DFT results

When orthorhombic CaLaO(BO₃) [Pmm2] is calculated with HSE06, on the structure from r2SCAN, of the electrons alone, at long wavelengths, the HSE06 birefringence is 0.121 and the index of refraction calculated with HSE06 is 1.781.

When monoclinic K₄B₁₀O₁₅(OH)₄ [C2/c] is calculated with HSE06, on the structure from r2SCAN, of the electrons alone, at long wavelengths, the HSE06 birefringence is 0.049 and the index of refraction calculated with HSE06 is 1.514.

When vacancy-ordered double perovskite cesium hexachlorohafnate is calculated with HSE06, on the structure from r2SCAN+rVV10, of the electrons alone, at long wavelengths, the HSE06 birefringence is 0.000 and the index of refraction calculated with HSE06 is 1.681.

We ran HSE06, on the structure from r2SCAN+rVV10, of the electrons alone, at long wavelengths on monoclinic K₂BrCl₅ [P2₁/m] and found that its HSE06 birefringence is 0.433 and its index of refraction calculated with HSE06 is 1.790.